Simulation summary

We ran PBEsol ΔSCF on r2SCAN+rVV10 geometries on a surface Hf atom (bonded to 7 O and F; 5.5 Å below the adsorbate-free surface's top heavy atom) beside intact adsorbed AlMe3 on monoclinic HfO2(-111) fluorinated to 18.3 F atoms/nm² (coverage 0.76 per nm²) (remark: its lab check passed, but had no case like this; the surface is metastable, as it has a lower form; partly dissociated, with a bond stretched by over 18%; its calibration, in a metal, may not carry over; at best metastable, as a reacted form is lower; a bond of the surface opens; less sure for a transition metal in a compound) and found that its Hf 4f7/2 binding energy (referenced to the vacuum level of the adsorbate-free surface, calibrated to one measured line) is 23.32 eV.